First-principles data

At the B3LYP-D4/C-PCM level, the second intermediate in the aqueous cleavage of the Si-N bond of Si(OSiH3)2(NH2)-NHSiH3 (a cluster model of silicon oxynitride) by HF2⁻ (3 further explicit waters, etchant at 1 mol/L, associative path; at this point: adduct) shows a d(Si–N) for the bond to the leaving group of 1.799 Å. According to RPBE//rev-vdW-DF2, CH2(ads) on F-precovered Ir(111) with an F areal density of 13.6 × 10^14 cm⁻² (surface cell area 1.03 nm²) (remark: the same calculation in rev-vdW-DF2 missed its lab check on clean surfaces) has a formation energy referenced to gas-phase CH4 and H2 of 1.31 eV. According to HSE, Sb_Ge-H_i in diamond-cubic Ge (Fd-3m) (experimental lattice constants, q = 0, C_3v point group) (remark: the cell may be too small) has a H–Ge bond length at the defect (64-site supercell, single k-point) of 1.603 Å. According to r2SCAN+rVV10, the reaction Si-O + HF → Si-F + H-O of one molecule with one Si-O bond in a-Si4O5N2 (at one typical 1.59 Å bond of the attacked SiO4 unit, leaving O shared by 2 Si with a bond angle of 128°, molecule adjacent prior to reaction) (remark: a learned potential made the glass) has a Bader atomic charge Q of the attacked silicon centre of 3.27 e, a Bader effective charge of the departing O atom of -1.64 e, a net Bader charge on the reacting molecule's F of -0.79 e and a QTAIM charge of the transferred H atom of 0.74 e. According to r2SCAN-D4//PBE0-D3(BJ), the gas-phase reaction LaCl3(NMe3) → LaCl3 + NMe3 (remark: not checked against measurements) has a BDE at 298 K of 132.9 kJ/mol. According to CCSD(T)//ωB97X-D3(BJ), the gas-phase dissociation C2Cl4 → CCl2CCl + Cl (parent molecule: tetrachloroethylene) (remark: not checked against measurements) has a bond dissociation energy (BDE) at 0 K of 3.79 eV. At the HSE06 ΔSCF on r2SCAN+rVV10 geometries level, a C atom (bonded to H, O and 2 C; one of 2 alike) of gaseous bis(1-dimethylamino-2-propoxo)nickel (Ni(dmap)2) (isolated molecular species) (remark: its lab check passed, but lacked some of these elements) shows a binding energy Eb of the carbon 1s level with respect to the vacuum level on a scale anchored to one measured peak of 291.05 eV and a C 1s core-level shift with respect to C bound to 4 H atoms in gaseous CH4 of 0.21 eV. According to r2SCAN with spin–orbit coupling + Boltzmann transport with a constant mean free path, Heusler ScNi2In (structure optimized with r2SCAN) (remark: not checked against measurements) has a transverse orbital magnetoresistance ratio averaged over three axes for field times mean free path of 100 T nm of 0.80 %, a transverse orbital magnetoresistance ratio averaged over three axes for field times mean free path of 1000 T nm of 26 %, a longitudinal Lorentz-force magnetoresistance Δρ/ρ0 (three-axis mean, B × mean free path = 100 T nm) of 0.26 % and a longitudinal Lorentz-force magnetoresistance Δρ/ρ0 (three-axis mean, B × mean free path = 1000 T nm) of 7.5 %. At the PBEsol (partly with r2SCAN force constants) + T-matrix and Boltzmann transport level, C_Al in wurtzite AlN (P63mc) (charge-neutral, 1 unpaired spin, C relaxed off-center, isotropic average) (remark: the same calculation in r2SCAN missed its lab check; leaves out scattering by the defect's spin or reorientation) shows a κL at room temperature with 1 × 10¹⁷ defects/cm³ of 312 W/(m K), a kL (300 K, defect conc. 1e18 cm⁻³) of 309 W/(m K), a κ_lat(300 K) at a defect concentration of 1×10¹⁹ cm⁻³ of 281 W/(m K), a lattice thermal conductivity κL (300 K, 1e20 defects/cm³) of 175 W/(m K) and a lattice thermal conductivity κL (300 K, 1e21 defects/cm³) of 67.2 W/(m K). According to HSE06 at r2SCAN's lattice, Mg_Si-P_Si in quartz (SiO2) (P3221) (charge -1, C1 symmetry, local vibrational mode: the highest of 2, mainly a stretch of O-P) (remark: its lab check passed, but had no case like this; may lie within the host's longitudinal optical band) has an ω_harm of 1311 cm⁻¹. According to r2SCAN + T-matrix and Boltzmann transport, Ta on C's site in 3C-SiC (F-43m) (charge +1, Ta relaxed off the site, no free-carrier scattering, 1e20 defects/cm³) (remark: this method missed its lab check on dopants that give free carriers; the defect's scattering is probably a little low; may not be converged in the phonon mesh) has a LTC at room temperature with the defect modelled solely by changes in interatomic force constants of 236 W/(m K). According to optB88-vdW//rev-vdW-DF2, the reaction Mo(C6H6)(CO)3(g) + 3/4 CH3CH(CH3)OH(g) → Mo(s) + 5/4 C6H6(g) + 3/4 CH3C(CH3)O(g) + 3/2 CO2(g) (remark: this method missed its lab check, putting depositions too far uphill) has an electronic energy change of the reaction, ΔE of -0.72 eV, a Gibbs reaction energy at 200 °C, all gases at 1 bar each of -1.82 eV, a Gibbs reaction energy at 300 °C, all gases at 1 bar each of -2.04 eV and a Gibbs reaction energy at 400 °C, all gases at 1 bar each of -2.25 eV. At the ωB97M-V//ωB97X-D3(BJ) level, gaseous TiHCl3 (name: trichlorohydridotitanium) shows an energy change on relaxation and rearrangement of the cation after vertical ionization of -3.05 eV and an energy change of the anion on relaxation from the neutral geometry of -0.52 eV. According to r²SCAN, an O atom (bonded to 4 In; 3.97 Å from the defect) at interstitial H (charge -1; as H on metal; nearest metals In at 1.9 Å, In at 1.9 Å, Zn at 2.7 Å, In at 3.2 Å and In at 3.3 Å) in amorphous In-Ga-Zn-O (In:Ga:Zn = 3:2:1) (remark: such values missed their lab check; a learned potential made the glass; usually not the lowest form at this charge) has a C_Q (e²qQ/h) of ¹⁷O of -2.04 MHz and an EFG asymmetry parameter η of 0.82. According to r²SCAN, In on Ga's site in InGaZnO4 (P2/m) (Ga and Zn ordered in rows, charge 0) has a Bader effective charge of an individual In atom at a distance of 0.0 Å from the defect center of 1.89 e, an O Bader charge averaged over 4 atoms located 2.1 Å from the center of the defect of -1.29 e, a Bader effective charge of an individual O atom at a distance of 2.2 Å from the defect center of -1.30 e, a Bader effective charge of an individual Ga atom at a distance of 3.1 Å from the defect center of 1.93 e, a Zn Bader charge averaged over 2 atoms located 3.2 Å from the center of the defect of 1.33 e and a Ga Bader charge averaged over 2 atoms located 3.4 Å from the center of the defect of 1.92 e. According to ωB97M-V//r2SCAN+rVV10, SiMe3(NHSiMe3) adsorbed on hydroxylated wurtzite ZnO(10-10), with 3.0 terminal OH, 3.0 bridging OH and 3.0 H2O per nm² (molecular adsorbate, areal density 0.75 nm⁻²) (remark: not checked against measurements) has an energy of adsorption, negative when adsorption is favorable of -0.92 eV. At the transition-state theory on ωB97M(2)//PBE0-D3(BJ) level, the gas-phase reaction TeEt2 + NH3 → TeEt(NH2) + C2H6 (remark: not checked against measurements; the barrier from the reactants' complex may be much higher) shows a log10(k′/s⁻¹), with k′ the pseudo-first-order rate constant at 100 Pa co-reactant and 200 °C of -29.9, a log10(k′/s⁻¹), with k′ the pseudo-first-order rate constant at 100 Pa co-reactant and 300 °C of -24.1 and a log10(k′/s⁻¹), with k′ the pseudo-first-order rate constant at 100 Pa co-reactant and 400 °C of -20.1. According to rev-vdW-DF2, MoO(H2O)N adsorbed on the Mo/N-terminated (001) surface of β-Mo2N has a d_min(Mo_ads-Mo_surf) of 2.53 Å, a minimum adsorbate–surface N–Mo distance of 2.09 Å, a minimum adsorbate–surface O–Mo distance of 2.03 Å, an internal Mo-N bond length of the adsorbate of 1.81 Å, a maximum Mo–O bond distance in the adsorbate of 2.22 Å and a maximum O–H bond distance in the adsorbate of 0.99 Å. According to r2SCAN+rVV10, octafluorocyclobutane adsorbed on Ru(0001), with a full layer of H in fcc hollows (molecular adsorbate, areal density 0.99 nm⁻²) has an E_def(surface) of 0.00 eV, an adsorbate preparation energy of 0.01 eV, an interaction energy of the deformed adsorbate and surface of -0.41 eV and a nonlocal correlation contribution to the adsorption energy (dispersion) of -0.34 eV. According to ωB97M-V without VV10//ωB97X-D3(BJ), gaseous LaHEt2 (name: diethylhydridolanthanum) has a permanent dipole moment (PDM) of 3.35 D. At the scalar-relativistic ωB97M-V level, the Te–La pair (neutral atoms, isolated) (ΔE = E_pair − ΣE_atom, lowest electronic state identified) (remark: not checked against measurements) shows a two-body interaction energy at 1.4 Å separation of 76.06 eV, a two-body interaction energy at 1.5 Å separation of 53.14 eV, a two-body interaction energy at 1.6 Å separation of 37.01 eV, a two-body interaction energy at 1.8 Å separation of 16.41 eV, a two-body interaction energy at 2 Å separation of 5.184 eV and a two-body interaction energy at 2.2 Å separation of -0.490 eV. At the scalar-relativistic MP2 level, the K–Hg pair (neutral atoms, isolated) (lowest state found, impact parameter b = 0, vs. Ecm) (remark: not checked against measurements) shows a distance of closest approach r0 at E = 1000 eV of 0.633 Å and a distance of closest approach r0 at E = 3000 eV of 0.4444 Å. According to ωB97M(2)//PBE0-D3(BJ), the gas-phase reaction Al(CH3CH(CH3)O)Cl2 → Al(CH3)Cl2 + CH3CHO (remark: not checked against measurements) has a molar reaction enthalpy at 298 K of 157.2 kJ/mol. At the r2SCAN+rVV10//rev-vdW-DF2 level, the reaction HCl* + O* → OH* + Cl* on Ru/Si-terminated CsCl-type RuSi(110) (remark: the same calculation in rev-vdW-DF2 missed its lab check) shows an E_act vs. separately adsorbed reactants of 0.09 eV.